DFT results

NSF3 (No. 62) by HSE06+D3 → formation energy -0.86 eV/atom
PuMnAl2 (No. 63) by r2SCAN → bulk modulus 74 GPa
TlPt2S3 (No. 164) by HSE06 → calculated band gap 1.22 eV
Sb2(TeO3)3 (No. 14) by HSE06 → volume 20.1 Å³/atom